Computed values

fluorinated α-Al₂O₃(0001) with 10.2×10¹⁴ F/cm², reaction Al(CH3CN)* + 3 F* → Al vacancy + AlF3(CH3CN)(g) at a top Al atom (originally bonded to 3 F and 3 O), in a rebuilt form of the surface, 1.37 nm² cell; RPBE//r2SCAN+rVV10 (remark: not checked against measurements; the surface has many rebuilt forms, and lower ones may exist); desorption energy of the etch product 2.98 eV
LaCl₃(101̄0) slab, reaction LaH2* + Cl* → La vacancy + LaH2Cl(g) at a top La atom (originally bonded to 8 Cl), 1.96 nm² cell; ωB97M-V//r2SCAN+rVV10 (remark: not checked against measurements); desorption energy of the etch product 5.63 eV
fluorinated m-HfO₂(1̄11) with 18.3 F/nm², reaction Hf(THF)2* + 4 F* → Hf vacancy + HfF4(THF)2(g) at a top Hf atom (originally bonded to 6 F; already out on the surface, 6.3 Å from its lattice site), in a rebuilt form of the surface, 1.31 nm² cell; r2SCAN+rVV10 (remark: not checked against measurements; the surface has many rebuilt forms, and lower ones may exist; the surface is metastable, as it has a lower form); desorption energy of the etch product 3.99 eV
ScF3(100) at its fivefold site, reaction Sc(CH3CN)2* + 3 F* → Sc vacancy + ScF3(CH3CN)2(g) at a top Sc atom (originally bonded to 5 F), 1.62 nm² cell; r2SCAN+rVV10 (remark: not checked against measurements; a state may be metastable; includes a rearrangement of the surface; the vacancy's form may be peculiar to r2SCAN+rVV10); desorption energy of the etch product 5.48 eV
α-AlF₃(011̄2) with one extra AlF₃ formula unit, reaction Al(dmae)3* → Al(dmae)3(g) (dmae = 2-dimethylaminoethoxide) at the added Al atom (originally bonded to 5 F), 1.92 nm² cell; rev-vdW-DF2//r2SCAN+rVV10 (remark: not checked against measurements); desorption energy of the etch product 4.22 eV
SrF₂(111) slab, reaction Sr(py)2* + 2 F* → Sr vacancy + SrF2(py)2(g) (py = pyridine) at a top Sr atom (originally bonded to 7 F), 1.29 nm² cell; ωB97M-V//r2SCAN+rVV10 (remark: not checked against measurements; a state may be metastable; crowded by its periodic images); desorption energy of the etch product 6.02 eV
clean NiO(100) surface, reaction NiCl2(PMe3)2* + 2 H* (on O) → Ni vacancy holding 2 H + NiCl2(PMe3)2(g) at a top Ni atom (originally bonded to 5 O), 1.38 nm² cell; HSE06-D3(BJ)//r2SCAN+rVV10 (remark: not checked against measurements; another spin state is close in energy); desorption energy of the etch product 2.54 eV
HfF₄(1̄11) slab, reaction Hf(NMe2)* + 3 F* → Hf vacancy + HfF3(NMe2)(g) at a top Hf atom (originally bonded to 6 F), 1.78 nm² cell; RPBE//r2SCAN+rVV10 (remark: not checked against measurements); desorption energy of the etch product 1.14 eV
MgF₂(110) slab, reaction Mg(CH3COO)* + F* → Mg vacancy + MgF(CH3COO)(g) at a top Mg atom (originally bonded to 5 F), 1.58 nm² cell; RPBE//r2SCAN+rVV10 (remark: not checked against measurements); desorption energy of the etch product 3.95 eV
β-ZrF₄(1̄11) surface, reaction ZrH3* + F* → Zr vacancy + ZrH3F(g) at a top Zr atom (originally bonded to 6 F), 1.80 nm² cell; ωB97M-V//r2SCAN+rVV10 (remark: not checked against measurements); desorption energy of the etch product 3.11 eV